1. GaN, molybdenum atom occupying a gallium lattice site, charge +3, atom: Ga with 4 N at 1.91 to 2.08 Å, 3.3 Å from the defect: r2SCAN ΔSCF (remark: such values missed their lab check, which had only other elements) change in gallium 2p binding energy from its perfect-crystal value 1.37 eV, Ga 2p BE shift due to initial-state effects, relative to the perfect lattice 1.42 eV, final-state contribution to the Ga 2p core-level shift relative to the perfect crystal -0.05 eV
2. Hf(MeCp)2Me(OMe) adsorbed on amorphous SiO2 with 4.1 Si-CH3 per nm², coverage 0.69 per nm², intact: ωB97M-V//r2SCAN+rVV10 (remark: not checked against measurements; one small patch, and a learned potential made the glass) adsorption energy (negative if bound) -0.83 eV
3. CuAu-type InGaAs2, cobalt atom occupying a gallium lattice site, an ordered alloy, in its lowest form at each charge: HSE06 (remark: not checked against measurements) formation energy relative to the unstrained crystal at -1.5% hydrostatic volume strain, charge -1, Fermi energy at the valence band edge -16 meV, formation energy relative to the unstrained crystal at +1.5% hydrostatic volume strain, charge -1, Fermi energy at the valence band edge 15 meV, formation enthalpy change of the defect in charge state -1 with -2% equibiaxial strain in the (001) plane, Fermi energy at the valence-band edge -81 meV, formation enthalpy change of the defect in charge state -1 with +2% equibiaxial strain in the (001) plane, Fermi energy at the valence-band edge 23 meV, change in defect formation energy at -1% strain under uniaxial stress along [100] of the tetragonal cell for charge state -1, Fermi level at the VBM -56 meV, change in defect formation energy at +1% strain under uniaxial stress along [100] of the tetragonal cell for charge state -1, Fermi level at the VBM -20 meV
4. alpha-Ti (P63/mmc), Mg on Ti's site: RPBE (remark: the same calculation in PBEsol missed its lab check) trace of the relaxation volume tensor 2.9 Å^3, slope of the defect formation energy versus biaxial strain in the (001) plane (tensile positive) -12 meV/%, slope of defect formation energy vs. axial tensile strain, uniaxial stress in the [100] direction -4 meV/%
5. anatase cell of 8 TiO2 units with 1 Al and 1 P occupying Ti positions, lowest arrangement found, stress-free, space group P1, the ideal anatase cell's axes a ≤ b: r2SCAN+rVV10 (remark: this method missed its lab check; the cell is polar, so this may be a frozen ferroelectric's response) soft phonon frequency for polarization along a 134 cm-1, soft phonon frequency for polarization along b 106 cm-1, soft-mode frequency along the c axis 256 cm-1, fraction of the a-axis ionic permittivity due to the soft mode 0.10, proportion of the ionic dielectric response along b arising from the soft phonon 0.14, fraction of the c-axis ionic permittivity due to the soft mode 0.19
6. gas-phase dissociative electron attachment e⁻ + toluene → Ph⁻ + CH3: ωB97M-V//ωB97X-D3(BJ) (remark: not checked against measurements) thermochemical threshold at 0 K 3.30 eV
7. wurtzite GaN doped with 16.7% Lu on the cation sites, (0001) film at -1% biaxial strain, one quasi-random Ga40Lu8N48 cell: LDA (remark: not checked against measurements) static relative permittivity εr normal to c at constant strain 10.07, low-frequency dielectric constant for E ∥ c, clamped cell 11.55
8. gas-phase reaction Zr(NMe2)3(NEtMe) → ZrH(NMe2)3 + MeN=CHMe: CCSD(T)//PBE0-D3(BJ) (remark: not checked against measurements; the saddle lies below the separated products) one-step enthalpic barrier at 298 K 156.5 kJ mol⁻¹